Computed values

Task: estimate the rev-vdW-DF2//r²SCAN+rVV10 result for the reaction Hf* + 4 F* + HBr(g) → Hf vacancy + HfF3Br(g) + HF(g) at a top Hf atom (originally bonded to 6 F) on amorphous-phase HfF4 (1.39 nm² slab cell) (remark: r2SCAN+rVV10 missed its lab check on which materials etch; one site of one small amorphous model).
Answer: total reaction energy per atom removed 2.44 eV

Q: What does RPBE ΔSCF on r²SCAN+rVV10 geometries give for an N atom (bonded to 2 H, and to Si and Ti of the surface) of intact adsorbed NH2 on pristine (001) facet of C54-type TiSi2 (surface concentration Γ = 0.64 nm⁻²) (remark: not checked against measurements; the thin slab distorts; the surface is metastable, as it has a lower form)?
A: The ΔBE(N 1s) vs. N bonded to 3 H in gas-phase NH3, after adding the work function Φ of the adsorbate-free surface is -3.02 eV.

Task: estimate the r2SCAN result for an O atom (bonded to 3 In and 1 Zn at 2.11 to 2.49 Å) in a-InGaZnO4 model prepared by cooling at 3 K/ps (quenched sample no. 5, free of defects) (remark: such values missed their lab check; a learned potential made the glass).
Answer: NQCC C_Q for ¹⁷O 4.98 MHz and electric field gradient asymmetry parameter 0.20

Q: What does transition-state theory on ωB97M(2)//PBE0-D3(BJ) give for the gas-phase reaction Sb(OtBu)3 + H2O → Sb(OH)(OtBu)2 + tBuOH (remark: not checked against measurements; the barrier from the reactants' complex may be much higher)?
A: The common logarithm of the pseudo-unimolecular rate constant in s⁻¹ at 200 °C with the co-reactant at 100 Pa is -4.1, the common logarithm of the pseudo-unimolecular rate constant in s⁻¹ at 300 °C with the co-reactant at 100 Pa is -3.1 and the common logarithm of the pseudo-unimolecular rate constant in s⁻¹ at 400 °C with the co-reactant at 100 Pa is -2.4.

Task: estimate the rev-vdW-DF2 result for adsorbed layer of F atoms on Rh(111) (slab cell with a surface area of 1.01 nm²) (remark: the surface itself rearranges).
Answer: ΔE_f per adsorbate at 17.9 nm^-2 vs. F2(g), mean -1.78 eV

Task: estimate the r²SCAN ΔSCF on r²SCAN+rVV10 geometries result for a Si atom (bonded to 3 C and Cl) of intact adsorbed SiMe3Cl on bare α-Al2O3(0001) (coverage 0.73 per nm²) (remark: its lab check passed, but had no case like this; at best metastable, as a reacted form is lower).
Answer: silicon 2p3/2 ionisation energy referred to the adsorbate-free surface's vacuum level after calibration against a single measured line 107.04 eV

Task: estimate the PBEsol (partly with r²SCAN force constants) + T-matrix and Boltzmann transport result for C in an interstitial position in Si-I (neutral, defect concentration 1 × 10²⁰ cm⁻³) (remark: the same calculation in r2SCAN missed its lab check; rough, as its electronic state depends on the k-points; rough, as it relaxed to another structure than r2SCAN's; that move may be an artifact of one k-point; rough, as its distortion may be an artifact of one k-point).
Answer: lattice thermal conductivity reduction at 300 K 63 % and 1/κ_defective − 1/κ_pristine at 300 K 13 m K/kW

Task: estimate the r²SCAN+rVV10 result for pseudomorphic Zr on monolayer WS2 (remark: this method missed its lab check on wetting).
Answer: wetting energy per atom for monolayer 1 (relative to unstrained bulk metal, negative if wetting is favorable) 1.00 eV, layer-resolved formation energy per atom, ML 2, relative to unstrained bulk metal -0.16 eV, layer-resolved formation energy per atom, ML 3, relative to unstrained bulk metal 0.07 eV, first-monolayer wetting energy per unit area relative to the bulk metal (negative = wetting) 1.84 J/m^2 and cohesive energy per atom of the first monolayer on the substrate, including film–substrate bonding, vs. free atoms (positive = bound) 4.96 eV

Task: estimate the r2SCAN result for an In atom (bonded to 5 O; 3.46 Å from the defect) at interstitial H (charge -1; as H on metal; nearest metals Zn at 1.7 Å, Zn at 1.8 Å, In at 2.1 Å, In at 3.1 Å and In at 3.3 Å) in a-InGaZnO (In:Ga:Zn = 2:1:1) (remark: such values missed their lab check, which had only other elements; a learned potential made the glass; usually not the lowest form at this charge).
Answer: ¹¹⁵In quadrupolar coupling constant C_Q -149 MHz and electric field gradient asymmetry parameter 0.79

Q: What does RPBE give for the coincidence interface of Ru(0001) with β-Si3N4(0001) (matched at 25:3 surface cells, rotated by 30°, Si3N4 strained by 2.6% and 2.6%) (remark: not checked against measurements; an idealized interface; its electronic or magnetic state is unsure)?
A: The work of cleaving inside the Ru, leaving its interfacial layer attached is 4.38 J/m^2.

Task: estimate the transition-state theory on HSE06-D3(BJ)//r²SCAN+rVV10 result for the reaction MoO2Cl2 → MoO2Cl* + Cl* at a full inhibitor layer of butanethiol (bound by BuSH + OH* → C4H9S* + H2O; 3.3 per nm²) on a-HfO2 with an OH site density of 6.7 sites/nm² (surface cell area 1.19 nm², p = 10 Pa) (remark: not checked against measurements; from a constrained structure, not a true saddle; one patch of a glass that a learned potential made; the product can fall back, so it assumes a further step that takes 1 s; with estimated vibrations).
Answer: log10 of the net turnover frequency in s⁻¹ at 250 °C, neglecting competing reactions -5.8, log10 of the net turnover frequency in s⁻¹ at 400 °C, neglecting competing reactions -7.6 and log10 of the net turnover frequency in s⁻¹ at 550 °C, neglecting competing reactions -8.7

Task: estimate the transition-state theory on optB88-vdW//r²SCAN+rVV10 result for the reaction Mo(MeCp)(CO)2(NO) → Mo(MeCp)(CO)2* + NO* (Mo(MeCp)(CO)2(NO) = dicarbonyl(methylcyclopentadienyl)(nitrosyl)molybdenum) on clean Cu(111) (surface cell area 0.88 nm², p = 10 Pa) (remark: r2SCAN+rVV10 missed its lab check on sticking probabilities; a structure isn't fully relaxed).
Answer: log10(k/s⁻¹) from the adsorbed state at 250 °C 6.9

Q: What does optB88-vdW//r²SCAN+rVV10 give for the reaction Ru(EtCp)2 → C14H17Ru* + H* (by C-H scission, on the surface's metal atoms; Ru(EtCp)2 = bis(ethylcyclopentadienyl)ruthenium) at a full inhibitor layer of trimethoxy(propyl)silane (bound by Si(nPr)(OMe)3 → SiC5H13O2* + CH3O*; 1.7 per nm²), less one molecule per cell, on TiN(100) (clean surface) (in-plane cell area 1.78 nm²) (remark: not checked against measurements; its electronic state is in doubt; other bonds change too)?
A: The energy of the adsorbed products relative to the separated reactants is 0.05 eV.

Task: estimate the one-shot HSE06 on r²SCAN+rVV10 orbitals and geometries result for a freestanding (011)-oriented monoclinic ZrO2 (P21/c) thin film with a thickness of 8 cation layers (NH groups replacing surface oxygen one for one, 3 per 38 Å² on each face) (remark: not checked against measurements; sensitive to the arrangement of H; the k-mesh can miss a band edge).
Answer: energy from the valence band maximum to the vacuum level (average of both surfaces) 5.97 eV, E_vac − E_CBM averaged over both faces 1.25 eV and computed band gap (counting any surface states) 4.72 eV

Q: What does rev-vdW-DF2 give for the band of the antisymmetric deformation of CH3 bonded to O (4 modes per cell) at the reacting site after the step O-H* + SiPh(OMe)3 → O-SiPh(OMe)2* + MeOH on (101) surface of α-cristobalite SiO2 with 4.9 Q³ silanols/nm² (1.6 nm² per periodic cell) (remark: not checked against measurements; the product may have lower forms)?
A: The I_IR per cell (E ⊥ surface) is 6.7 km/mol.

Q: What does optB88-vdW//r²SCAN+rVV10 give for the reaction Ru(tmm)(CO)3 → C7H5O3Ru* + H* (by C-H scission; Ru(tmm)(CO)3 = tricarbonyl(trimethylenemethane)ruthenium) on clean Co(0001) (in-plane cell area 0.84 nm²) (remark: r2SCAN+rVV10 missed its lab check on barriers)?
A: The transition-state energy relative to the separated reactants is -1.97 eV.

Q: What does ωB97X-D3(BJ) give for gaseous SiHClI⁺ (singlet, cation of: chloroiodosilyl radical)?
A: The zero-point energy is 0.306 eV.

Task: estimate the LAK on r²SCAN geometries result for an In atom (bonded to 6 O; 2.67 Å from the defect) at interstitial H (charge -1; as a hydroxyl; nearest metals Zn at 2.5 Å, Ga at 2.5 Å, In at 2.7 Å, In at 2.8 Å and Ga at 3.0 Å) in a-InGaZnO (In:Ga:Zn = 3:2:1) (remark: such values missed their lab check, which had only other elements; a learned potential made the glass; metals trap two of the electrons, and in HSE06 such forms are almost never as stable as charge +1).
Answer: ¹¹⁵In quadrupolar coupling constant C_Q 131 MHz

Q: What does PBEsol on r²SCAN geometries give for the model's 16 Ti atoms bonded to five N and one O in the electrode in a stack of O-enriched TiN(001)/monoclinic ZrO2(010)/TiN(001) heterostructure (O excess of 5.5 nm⁻²) (remark: atoms' shifts narrowly missed their lab check; one small model of the interface)?
A: The mean Ti 2p binding energy minus its electrode-interior mean in the initial-state picture is 0.63 eV, the minimum initial-state Ti 2p core-level shift relative to the mean line inside the electrode is 0.39 eV and the maximum initial-state Ti 2p core-level shift relative to the mean line inside the electrode is 0.84 eV.

Task: estimate the transition-state theory on HSE06-D3(BJ)//r²SCAN+rVV10 result for the reaction N-H* + MoCl5 → N-MoCl4* + HCl at a full inhibitor layer of HCOOH (bound by HCOOH + NH2* → CHO2* + NH3; 4.3 per nm²), less one molecule per cell, on NH2/NH-terminated amorphous Si3N4 (4.3 NH2/nm², 4.3 NH/nm²) (surface cell area 1.16 nm², p = 10 Pa) (remark: not checked against measurements; its edge-sharing tetrahedra may be unusually reactive; one patch of a glass that a learned potential made; the slab has a lower form; with estimated vibrations).
Answer: Arrhenius activation energy of the reaction from the adsorbed state at 400 °C 1.23 eV, log10(k/s⁻¹) from the adsorbed state at 400 °C 4.0, log k_b (base 10, backward reaction, s⁻¹) at 400 °C 3.4 and decadic logarithm of the reaction probability per incident molecule at 400 °C -3.5

Task: estimate the ωB97M(2)//PBE0-D3(BJ) result for the gas-phase reaction MgI → Mg + I (remark: not checked against measurements).
Answer: bond dissociation energy at 298 K (as an enthalpy) 184.8 kJ/mol

Q: What does ωB97X-D3(BJ) give for gaseous NbF5(NH3)⁻ (doublet, anion of: amminepentafluoroniobium)?
A: The Hirshfeld charge on Nb is 0.70 e, the lowest F Hirshfeld atomic charge is -0.41 e, the highest Hirshfeld charge on any F atom is -0.34 e, the net Hirshfeld charge on coordinated NH₃ is 0.18 e, the Hirshfeld ρ_s(Nb) is 0.82 and the minimum F atomic spin population (Hirshfeld) is 0.00.

Task: estimate the rev-vdW-DF2 result for an ordered monolayer of the phosphonic acid C4H11O3P (R-PO(OH)2 → RPO3H* + H*, R = butyl, H* on a surface anion) on bare wurtzite ZnO(10-10) (3.98 × 10¹⁴ molecules/cm², 2 per cell) (remark: this kind of calculation missed its lab check; such tilts were far too large; a proton has passed between the heads, so the equation gives their average form).
Answer: average tilt of the tails away from the perpendicular to the surface 43.5 degrees

Q: What does r2SCAN give for a Ga atom (bonded to 4 O; 3.93 Å from the defect) at interstitial H (charge -1; as a hydroxyl; nearest metals Ga at 2.4 Å, Ga at 2.5 Å, Ga at 2.5 Å, Ga at 2.6 Å and Ga at 2.7 Å) in amorphous Ga2O3 (remark: not checked against measurements; a learned potential made the glass; metals trap two of the electrons, and in HSE06 such forms are almost never as stable as charge +1; includes a lasting rearrangement of the glass; without the cell's charged background, about 0.2 eV higher per unit of positive charge; with the core hole its sign may differ)?
A: The initial-state Ga 1s binding energy relative to the average for gallium in the defect-free film is -0.23 eV and the initial-state Ga 1s core-level shift (CLS) from the same atom's binding energy in the pristine structure is -0.18 eV.